r2SCAN gives AlB2As3 (space group I-4m2) (at 10 GPa) a relative volume variation of -7.412 %.
MACE-MPA-0 (machine-learned potential) gives B₃PAsSb (space group P3m1, no. 156) (uniaxially strained by +1.6% along [0001], zero transverse strain) an energy relative to the unstrained structure of 3.136 meV/atom and an axial stress under uniaxial loading (tensile positive) of 4.173 GPa.
HSE06 predicts that Ca₆SiGeO₂ (space group Fm3̄m, no. 225) has a volume of 20.9 Å³/atom.
r²SCAN+D4 gives Lu₃CuO₆ (space group P1̄, no. 2) (uniaxially strained by +3% along [100], zero transverse strain) a calculated lowest direct band-gap energy E_dir of 1.112 eV.